Compound, Space group, Method, Result, expt.
NbBi, Pmma, r²SCAN+rVV10, permittivity at 633 nm (ε1) 3.6; permittivity at 633 nm (ε2) 27, -
Bi2O3, P42/nmc, r²SCAN+SOC, r2SCAN gap with the coupling 1.71 eV, Bi2O3 (δ): band gap 2.75 eV (indirect)
Y2Ni4GeP3, P4mm, DFT (r2SCAN), absorption of a small sphere in water (400 to 700 nm) 17 μm²/μm³; absorption of a small sphere in water (700 to 1350 nm) 6.7 μm²/μm³, -
Sc5MgSb6, C2/m, r²SCAN+rVV10, mean Bader charge (Sc) 1.58 e; mean Bader charge (Mg) 1.62 e; mean Bader charge (Sb) -1.59 e, -
SrSc2In9, P4/mmm, DFT (r2SCAN), unscreened plasma energy of free electrons 5.31 eV; lowest plasmon 11.86 eV; plasmonic quality −ε1/ε2 at 633 nm 0.81; sunlight absorbed by an opaque piece 28 %; daylight through a 10 nm film 20 %; width of hyperbolic range 0.00 eV, -
LaAu2Ge2, I4/mmm, DFT (r2SCAN), interband ε2 (0.5 eV) 23; interband ε2 (0.75 eV) 26; interband ε2 (1 eV) 33; interband ε2 (1.25 eV) 21; interband ε2 (1.5 eV) 17; interband ε2 (2 eV) 18, -
AgSnP2Se6, C2, r²SCAN+rVV10, elastic constant (C44) 7.0 GPa; elastic constant (C55) 7.2 GPa; elastic constant (C66) 17.8 GPa; elastic constant (C15) 0.2 GPa; elastic constant (C25) -1.1 GPa; elastic constant (C35) -0.9 GPa, -
CsCuMnBr6, P1, r²SCAN+U+rVV10, electron density of states mass 8.7 m_e; effective density of conduction states at 300 K 6.4e+20 per cm³; distance to the next conduction band of its spin 0.35 eV; hole mass 5.4 m_e; hole density of states mass 9.6 m_e; effective density of valence states at 300 K 7.5e+20 per cm³, -
LuMo6S8, R-3, DFT (r2SCAN), volume 18 Å³/atom, -
PbIn2NpBr8, P2/m, r²SCAN+rVV10, energy above hull 129 meV/atom; cohesive energy 3.24 eV/atom; density 4.91 g/cm³; formation energy with spin-orbit coupling -1.113 eV/atom, -
K3VO(CO3)(O2)2, Cm, r²SCAN shifted to the HSE06 gap, refractive index at long wavelengths 1.68; electronic permittivity 2.82; refractive index at 589 nm 1.71; birefringence at long wavelengths 0.035; birefringence at 589 nm 0.041; Abbe number 33, -
ZrNbMo2, P4/mmm, DFT (r2SCAN), absorption of a small sphere in water (400 to 700 nm) 13 μm²/μm³; absorption of a small sphere in water (700 to 1350 nm) 3.5 μm²/μm³, -
Tl3LaTe2O9, P63/mmc, DFT (r2SCAN), mean Bader charge (Tl) 0.80 e; mean Bader charge (La) 2.26 e; mean Bader charge (Te) 3.35 e; mean Bader charge (O) -1.26 e, -
Ag2Zn7, Cmcm, DFT (r2SCAN), interband ε2 (3 eV) 16; interband ε2 (5 eV) 2.3, -
Ti6CoIr5, Cmmm, DFT (r2SCAN), resistivity times mean free path along worst axis 14.0 ×10⁻¹⁶ Ω m², -
MgNbRh2, I4/mmm, DFT (r2SCAN), mean Bader basin volume (Mg) 5.0 Å³; mean Bader basin volume (Nb) 13.8 Å³; mean Bader basin volume (Rh) 21.1 Å³, -
SrGaSbO5, C2/c, r²SCAN shifted to the HSE06 gap, onset of direct absorption at 1 per μm 4.61 eV; calculated onset above band gap 0.48 eV; onset of direct absorption at 10 per μm 5.23 eV; direct absorption at 589 nm 0.00 per μm; efficiency of an ideal solar cell 0.5 μm thick by direct absorption 0.0 %, -
Ca2NiPt3Sb4, P-4m2, DFT (r2SCAN), permittivity at 633 nm (ε1) -3.2; permittivity at 633 nm (ε2) 10, -
CsRe(PO4)2, P-3, r²SCAN shifted to the HSE06 gap, refractive index at 589 nm (across c) 1.40; refractive index at 589 nm (along c) 1.90, -
Fe2ZnC, R3m, DFT (r2SCAN), bulk modulus 171 GPa, -
NbCuIn, I4mm, DFT (r2SCAN), resistivity times mean free path along worst axis 44.9 ×10⁻¹⁶ Ω m², -
Y2Au3Zn4Al, P-4m2, DFT (r2SCAN), reflectance (450 nm) 44 %; reflectance (550 nm) 57 %; reflectance (633 nm) 68 %; reflectance (650 nm) 71 %, -
Cu3Mn4ThO12, Im-3, r²SCAN+U, mean Bader charge (Cu) 1.20 e; mean Bader charge (Mn) 1.92 e; mean Bader charge (Th) 2.75 e; mean Bader charge (O) -1.17 e, -
La3Ir2Ga3, C2/m, DFT (r2SCAN), calculated band gap with spin-orbit coupling 0.00 eV, -